NaCo3O6 (No. 12) | r2SCAN+U+rVV10 | volume 11.1 Å³/atom
Pt6SnBi (No. 107) | r²SCAN | volume 17.9 Å³/atom
RhBi4 (No. 70) | r2SCAN+rVV10 | volume 31.0 Å³/atom
NiAu26HgTl14As4P24 (No. 6) | r²SCAN | volume 21.7 Å³/atom